{"formula": "Ba2GdGaS5", "sg": "P-1", "xc": "r²SCAN+rVV10", "average partial charge on barium by Bader partitioning [e]": 1.51, "average partial charge on gadolinium by Bader partitioning [e]": 1.92, "average partial charge on gallium by Bader partitioning [e]": 1.24, "average partial charge on sulfur by Bader partitioning [e]": -1.24}
{"formula": "Y2MgCoO6", "sg": "R-3", "xc": "hybrid DFT (HSE06)", "calculated minimum direct band gap [eV]": 2.70}
{"formula": "RbBeScS3", "sg": "Cmcm", "xc": "DFT (r2SCAN)", "E_f [eV/atom]": -1.75}
{"formula": "MgHf5Zn6", "sg": "Immm", "xc": "DFT (r2SCAN)", "distance between the nearest hafnium and zinc atoms [angstrom]": 2.79, "distance between the nearest magnesium and zinc atoms [angstrom]": 2.79}
{"formula": "NbAu4", "sg": "I4/mmm", "xc": "DFT (r2SCAN)", "Fermi-level DOS including spin-orbit effects [per eV per atom]": 0.48}
{"formula": "Mn3Au4", "sg": "I4/mmm", "xc": "DFT (r2SCAN)", "net magnetic moment μ [μ_B/atom]": 0.00}
{"formula": "Ba5Sr3", "sg": "Pmm2", "xc": "DFT (r2SCAN)", "elastic stiffness constant C11 [GPa]": 19.9, "elastic stiffness constant C12 [GPa]": 2.5, "elastic stiffness constant C13 [GPa]": 9.0, "elastic stiffness constant C22 [GPa]": 20.8, "elastic stiffness constant C23 [GPa]": 2.2, "elastic stiffness constant C33 [GPa]": 20.4}
{"formula": "SrNi3Ge2", "sg": "P63/mmc", "xc": "DFT (r2SCAN)", "color coordinate L*": 75, "CIELAB a* (+ red, − green)": 3, "yellowness (b*)": 9, "CIELAB chroma C*": 10}
{"formula": "AgP3S6", "sg": "P2/c", "xc": "r²SCAN+rVV10", "calculated energy gap [eV]": 1.90}
{"formula": "NbNi9Ge2", "sg": "P4/mmm", "xc": "DFT (r2SCAN)", "imaginary part of the dielectric constant due to interband transitions at 0.5 eV": 32, "imaginary part of the dielectric constant due to interband transitions at 0.75 eV": 62, "imaginary part of the dielectric constant due to interband transitions at 1 eV": 57, "imaginary part of the dielectric constant due to interband transitions at 1.25 eV": 62, "imaginary part of the dielectric constant due to interband transitions at 1.5 eV": 54, "imaginary part of the dielectric constant due to interband transitions at 2 eV": 27}
{"formula": "Y3Cu3Ga8", "sg": "Immm", "xc": "DFT (r2SCAN)", "reflectance at 450 nm [%]": 58, "reflectance at 550 nm [%]": 57, "reflectance at 633 nm [%]": 60, "reflectance at 650 nm [%]": 61}
{"formula": "ZrTeS", "sg": "P3m1", "xc": "r²SCAN+rVV10", "mean Zr Bader volume [Å³]": 13.7, "mean Te Bader volume [Å³]": 37.7, "mean S Bader volume [Å³]": 29.5}